First-principles data

1. GaAs, gallium monovacancy next to a nitrogen substitutional on arsenic, q = -1, C3v: RPBE at r2SCAN's lattice (remark: the ground state's spin is unsure; the cell may be too small) mean distance from N to 3 Ga neighbours (for the defect's N, 64-site cell, one k-point) 1.940 Å